Simulation summary

GGA-PBEsol run on Hg3Cd3SeTe5 (P3m1) finished: lowest optical phonon at the zone centre (negative if imaginary) = 15.79 cm⁻¹, lattice thermal conductivity across the c axis at 300 K = 1.380 W/(m K)